DFT results

Task: estimate the PBEsol on HSE06 geometries result for C replacing O paired with Ca replacing Al in alpha-aluminum oxide (charge -1, spin 1, about C1 symmetry, nucleus: Al with 5 O at 1.85 to 1.98 Å and 1 C at 2.08 Å, 2.08 Å from the atom with the most spin) (remark: the isotropic part lacks core polarization).
Answer: ²⁷Al Fermi contact coupling A_iso 37.5 MHz and ²⁷Al dipolar hyperfine coupling b (A∥ = a_iso + 2b) 5.73 MHz